Within r²SCAN+rVV10, a free-standing (001) slab of polar orthorhombic (Pca21) HfO2 with 3 cation layers (polar axis c, with 2 H2O taken up on each face and 1 × (H⁺ taken off on the positive face and H⁺ added on the negative face) per 26 Å² cell) (remark: not checked against measurements; sensitive to the arrangement of H; the k-mesh can miss a band edge) is found to have a χ (bulk CBM, P⁺ surface) of 1.13 eV and a bulk-based EA of the negatively polarized surface of 0.64 eV.
a free-standing (101) slab of polar orthorhombic (Pca21) ZrO2 with 8 cation layers (polar axis c, at +3% biaxial strain, with 1 × (OH⁻ added on the positive face and H⁺ added on the negative face) per 39 Å² cell) was studied in one-shot HSE06 on r²SCAN+rVV10 orbitals and geometries (remark: not checked against measurements; sensitive to the arrangement of H; the k-mesh can miss a band edge), where its χ (bulk CBM, P⁺ surface) equals 2.68 eV and its bulk-based EA of the negatively polarized surface equals 1.12 eV.